{"formula": "monoclinic Al2In2N3As", "sg": "Pm", "case": "-3% (001) biaxial strain", "xc": "r2SCAN", "lattice constant a [Å]": 5.727, "lattice constant b [Å]": 3.267, "lattice constant c [Å]": 6.327, "density [g/cm³]": 5.626, "mean distance to the nearest neighbour [Å]": 2.024, "shortest distance from Al to its first shell of neighbours [Å]": 1.870}
{"formula": "LaNiPdAs2", "sg": "I-4m2", "case": "+1.5% biaxial strain in the (110) plane", "xc": "PBEsol", "lattice constant a [Å]": 4.197, "lattice constant c [Å]": 10.33, "density [g/cm³]": 8.284, "mean distance to the nearest neighbour [Å]": 2.605, "shortest distance from Pd to its first shell of neighbours [Å]": 2.455, "longest distance from Pd to its first shell of neighbours [Å]": 2.455}
{"formula": "orthorhombic TaWMo2Si8 (tantalum tungsten molybdenum silicide)", "sg": "Pmmm", "xc": "r2SCAN", "lattice constant a [Å]": 3.212, "lattice constant b [Å]": 6.454, "lattice constant c [Å]": 7.901, "density [g/cm³]": 7.921, "mean distance to the nearest neighbour [Å]": 2.609}
{"formula": "rhombohedral In7P2As3Sb2", "sg": "R3m", "xc": "r2SCAN", "lattice constant a [Å]": 4.367, "lattice constant c [Å]": 75.10, "density [g/cm³]": 5.357, "mean distance to the nearest neighbour [Å]": 2.636}